DFT results

According to r2SCAN+rVV10, a surface Si atom (bonded to 3 Si, and to N of the adsorbate; 0.2 Å below the adsorbate-free surface's top heavy atom) beside reacted SiH2(NEt2)2 (split into C4H12NSi (on Si) and C4H10N (on Si)) on Si(100)-p(2×2) (clean, buckled dimers) (coverage 0.42 per nm²) (remark: other products may be lower) has a minimum bond distance r_min(Si–Si) of 2.37 Å, a maximum bond distance r_max(Si–Si) of 2.42 Å and a Si–N bond length to the adsorbate of 1.74 Å.